Computed values

Cu (Fm-3m), cleavage through a sheet of Ru on Cu sites in the (111) plane, 18.09 Ru per nm² or 1 per primitive cell of the plane, neutral cell, cut between atomic planes 2.06 Å apart
functional: PBEsol on rescaled r2SCAN geometries
remark: not checked against measurements; may be of another magnetic state
energy per unit cross-sectional area to cleave into two relaxed surfaces: 3.92 J/m²

Mo (Im-3m, #229), (100) cleavage through a layer of substitutional Sc on Mo sites, 1 Sc per 4 primitive in-plane unit cells (planar density 2.52 × 10¹⁴ cm⁻²), electrically neutral cell, fracture plane between layers initially 1.58 Å apart
functional: r2SCAN+rVV10 on r2SCAN geometries
remark: not checked against measurements; r2SCAN probably overstates the clean faces' magnetism
energy per unit cross-sectional area to cleave into two relaxed surfaces: 6.81 J/m²

Y (P6<sub>3</sub>/mmc, #194), cleavage fracture on (10-11) planes, split where the atomic layer spacing is 2.32 Å
functional: r2SCAN+rVV10 on r2SCAN geometries
remark: not checked against measurements
relaxed work of separation W<sub>sep</sub> in the 1×1 surface cell (both surfaces combined): 2.33 J/m²
ideal work of separation W<sub>sep</sub> to create two unrelaxed surfaces: 2.40 J/m²
maximum traction under rigid separation (estimated at the r2SCAN peak-traction opening): 9.23 GPa

TaN (P-62m), cleavage on the (10-11) plane, ε-phase structure, cut between atomic planes 0.53 Å apart, with N outermost on both sides
functional: DFT-r2SCAN
remark: not checked against measurements; r2SCAN probably overstates the clean faces' magnetism
relaxed work of separation W<sub>sep</sub> in the 1×1 surface cell (both surfaces combined): 5.15 J/m²
ideal work of separation W<sub>sep</sub> to create two unrelaxed surfaces: 5.86 J/m²
maximum traction under rigid separation: 49.3 GPa
opening δ at σ<sub>max</sub>: 0.45 angstrom
ideal work of separation per severed bond (no relaxation): 1.70 eV

ScN (Fm-3m), cleavage on the (211) plane, with a stepped cut in a cell of 6.36 × 7.79 Å
functional: PBEsol on rescaled r2SCAN geometries
remark: not checked against measurements; may depend on the slab's thickness
ideal work of separation to form two relaxed surfaces in the most favorable configuration found with r2SCAN: 5.59 J/m²

CdS (F-43m), cleavage on the (110) plane, cut between atomic planes 2.08 Å apart, with Cd and S outermost on both sides
functional: PBEsol on rescaled r2SCAN geometries
remark: not checked against measurements
relaxed work of separation W<sub>sep</sub> in the 1×1 surface cell (both surfaces combined): 0.865 J/m²
ideal work of separation W<sub>sep</sub> to create two unrelaxed surfaces: 1.41 J/m²
maximum traction under rigid separation (estimated at the r2SCAN peak-traction opening): 10.1 GPa

LiF (Fm-3m, #225), cleavage fracture on (211) planes, stepped fracture surface, lateral cell size 5.64 Å by 6.91 Å
functional: HSE06 on r2SCAN geometries
remark: not checked against measurements; the clean faces are a reconstruction, which may need heat to form
ideal work of separation to form two relaxed surfaces in the most favorable configuration found with r2SCAN: 1.348 J/m²

TiO2 (P42/mnm), cleavage on the (111) plane, rutile-type structure, with a stepped cut in a cell of 5.46 × 10.69 Å at 102°
functional: HSE06 on r2SCAN geometries
remark: not checked against measurements; may depend on the slab's thickness; the clean faces are a reconstruction, which may need heat to form
ideal work of separation to form two relaxed surfaces in the most favorable configuration found with r2SCAN: 2.13 J/m²

Fe (Im-3m), cleavage through a sheet of interstitial H in the (110) plane, 4.55 H per nm² or 1 per 4 primitive cells of the plane, neutral cell, cut between atomic planes 1.97 Å apart
functional: DFT-PBEsol
remark: not checked against measurements
energy per unit cross-sectional area to cleave into two relaxed surfaces: 5.11 J/m²

Ir (Fm-3m, #225), (111) cleavage through a layer of substitutional Ni on Ir sites, 1 Ni per 4 primitive in-plane unit cells (planar density 3.91 × 10¹⁴ cm⁻²), electrically neutral cell, fracture plane between layers initially 2.22 Å apart
functional: RPBE on rescaled r2SCAN geometries
remark: not checked against measurements; may be of another magnetic state
energy per unit cross-sectional area to cleave into two relaxed surfaces: 4.13 J/m²

Bi<sub>2</sub>O<sub>2</sub>Se (I4/mmm, #139), cleavage fracture on (101) planes, anti-ThCr2Si2-type structure, cut between atomic planes 1.10 Å apart, with Bi outermost on both sides
functional: DFT-r2SCAN
remark: not checked against measurements
relaxed work of separation W<sub>sep</sub> in the 1×1 surface cell (both surfaces combined): 0.938 J/m²
ideal work of separation W<sub>sep</sub> to create two unrelaxed surfaces: 1.707 J/m²
maximum traction under rigid separation: 10.3 GPa
opening δ at σ<sub>max</sub>: 0.6 angstrom
ideal work of separation per severed bond (no relaxation): 0.30 eV

LiTaO3 (R3c), cleavage on the (01-12) plane, LiNbO3-type structure, cut between atomic planes 1.03 Å apart, with Li outermost on one side and O on the other
functional: r2SCAN+rVV10 on r2SCAN geometries
remark: not checked against measurements; may depend on the slab's thickness
relaxed work of separation W<sub>sep</sub> in the 1×1 surface cell (both surfaces combined): 2.69 J/m²
ideal work of separation W<sub>sep</sub> to create two unrelaxed surfaces: 4.03 J/m²